## CHCHCH(O)CHCCC* + O* → CCHCH(O)CHCCC* + OH* step on the (10-11) surface of Ru
harmonic transition-state theory on RPBE//rev-vdW-DF2 results
remark: a much lower path may exist
log₁₀(k1/s⁻¹), forward step, per site with θ = 1 for each adsorbed reactant, T = 200 °C: -2.4
log₁₀(k1/s⁻¹), forward step, per site with θ = 1 for each adsorbed reactant, T = 300 °C: 0.4
log₁₀(k1/s⁻¹), forward step, per site with θ = 1 for each adsorbed reactant, T = 400 °C: 2.3
common logarithm of the rate constant of the back reaction in s⁻¹ per site, at 300 °C and unit coverages: -0.7